DFT results

r2SCAN meta-GGA predicts that the (001) surface of ScPdGa2 (Cmcm) (ending in Ga over ScPd) has a tensile surface stress averaged over directions of 1.5 N/m.

r2SCAN meta-GGA predicts that a (0 1 0) slab of barium nickel silicide BaNi2Si (No. 59) (terminated by Ni over BaSi) has a tensile surface stress averaged over directions of 1.0 N/m.

r2SCAN meta-GGA predicts that the intermetallic CaNiAl9 (10-11) surface (No. 194) (terminated by Al over Al and 4 Al) has a tensile surface stress averaged over directions of 1.6 N/m.

r²SCAN+U+rVV10 predicts that a (10-10) slab of cesium nickel iodide CsNiI3 (No. 194) (terminated by Cs over I) has a tensile surface stress averaged over directions of 0.0 N/m.